Interstitial Ta in monoclinic HfO2 (space group P21/c) (charge 0, spin 1/2, about C1 symmetry, nucleus: Ta with 6 O at 2.07 to 2.35 Å and 3 Hf at 2.60 to 2.83 Å, part of the defect and with the most spin) was studied in DD-PBE0 on HSE06 geometries (remark: transition-metal guests' couplings missed their lab check; much of the isotropic part may be the PAW potential's error; the PAW potential made test molecules' isotropic parts too large; the orbital term is left out, and may be large; the isotropic part lacks core polarization), where its isotropic ¹⁸¹Ta hyperfine coupling a equals 193 MHz. Within DD-PBE0 on HSE06 geometries, Ta in an interstitial position in Si (charge +1, spin 1, about C3v symmetry, nucleus: Ta with 10 Si at 2.44 to 2.81 Å, part of the defect and with the most spin) (remark: transition-metal guests' couplings missed their lab check; the ground state is unsure; sensitive to the k-mesh; much of the isotropic part may be the PAW potential's error; the PAW potential made test molecules' isotropic parts too large; the orbital term is left out, and may be large; the isotropic part lacks core polarization) is found to have an isotropic ¹⁸¹Ta hyperfine coupling a of -91.0 MHz.